Computed values

## RbLaS2 (R-3m)
r2SCAN results
magnetization M: 0.00 Bohr magnetons per atom

## sodium niobate (R3c)
r²SCAN+rVV10 results
static εr: 42.0
observed: NaNbO3 (Pbcm): static permittivity = 260 (298 K, at 1 kHz)